DFT results

According to r²SCAN, the (11-20) surface of trigonal cesium gallium bismuth hydride (CsGaBiH) (P3m1) (11.3 Å thick film) has an electron affinity of 2.25 eV.